Within r²SCAN, Mn<sub>2</sub>P<sub>2</sub>Y [I4/mmm] is found to have a largest atomic moment of 2.89 μB, a magnetisation of 0.00 T, a size of the spin polarisation at Fermi level of 0.0 % and a lead of parallel spins over the best other order of -16.9 meV per magnetic atom.

Within r²SCAN+rVV10, Rb2CrI2Cl2 [Cmce] (remark: the magnetic order is undecided) is found to have a largest atomic moment of 3.48 μB, a magnetisation of 0.20 T and a lead of parallel spins over the best other order of 0.0 meV per magnetic atom.

KFe$_{2}$TaSe$_{4}$ [Cm] was studied in r²SCAN+rVV10, where its largest atomic moment equals 2.90 μB, its magnetisation equals 0.00 T and its lead of parallel spins over the best other order equals -19 meV per magnetic atom.

AgPtF$_{6}$ [C2/c] was studied in r²SCAN, where its largest atomic moment equals 0.46 μB, its magnetisation equals 0.00 T and its lead of parallel spins over the best other order equals -3.7 meV per magnetic atom.

FeOs [Pm-3m] was studied in r²SCAN, where its largest atomic moment equals 2.84 μB, its magnetisation equals 0.00 T, its size of the spin polarisation at Fermi level equals 0.0 % and its lead of parallel spins over the best other order equals -125.4 meV per magnetic atom.

Mn$_{3}$VF$_{8}$ [P-31m] was studied in r²SCAN+U, where its largest atomic moment equals 4.29 μB, its magnetisation equals 0.66 T and its lead of parallel spins over the best other order equals -11 meV per magnetic atom.

BaCoF6 [R-3m] was studied in r²SCAN+U, where its largest atomic moment equals 0.90 μB, its magnetisation equals 0.00 T and its lead of parallel spins over the best other order equals -1 meV per magnetic atom.

Within r²SCANh, FeCl3 [R-3c] is found to have a largest atomic moment of 4.01 μB, a magnetisation of 0.00 T and a lead of parallel spins over the best other order of -145 meV per magnetic atom. In experiments on FeCl3 (R-3), the ordered moment is 4.3 μB (for Fe, 4.2 K).

Within r²SCAN, YbAsO4 [I41/a] is found to have a largest atomic moment of 0.95 μB and a magnetisation of 0.00 T.

Within r²SCAN, SrMo$_{6}$Se$_{2}$S$_{6}$ [R-3] (remark: the magnetic order is undecided) is found to have a largest atomic moment of 0.15 μB, a magnetisation of 0.07 T, a size of the spin polarisation at Fermi level of 1 % and a lead of parallel spins over the best other order of 4.1 meV per magnetic atom.

Within r²SCAN, VMn$_{3}$ [Fm-3m] is found to have a largest atomic moment of 3.69 μB, a magnetisation of 0.15 T and a size of the spin polarisation at Fermi level of 18 %.

Within r²SCAN, RbFe(CO$_{3}$)$_{2}$ [R-3] is found to have a largest atomic moment of 3.96 μB, a magnetisation of 0.00 T and a lead of parallel spins over the best other order of -30.6 meV per magnetic atom.

Within r²SCAN, Ni$_{6}$H [R-3] is found to have a largest atomic moment of 0.67 μB, a magnetisation of 0.67 T, a size of the spin polarisation at Fermi level of 74 % and a lead of parallel spins over the best other order of 20 meV per magnetic atom.

NbCo$_{2}$Zn [Fm-3m] was studied in r²SCAN, where its largest atomic moment equals 1.37 μB, its magnetisation equals 0.00 T, its size of the spin polarisation at Fermi level equals 0.0 % and its lead of parallel spins over the best other order equals -95 meV per magnetic atom.

UNpMoB6 [Pbam] was studied in r²SCAN, where its largest atomic moment equals 2.39 μB, its magnetisation equals 0.00 T, its size of the spin polarisation at Fermi level equals 0.0 % and its lead of parallel spins over the best other order equals -51 meV per magnetic atom.

Within r²SCAN+U, MgFeMo$_{2}$O$_{8}$ [C2/m] is found to have a largest atomic moment of 3.43 μB, a magnetisation of 0.00 T and a lead of parallel spins over the best other order of -5 meV per magnetic atom.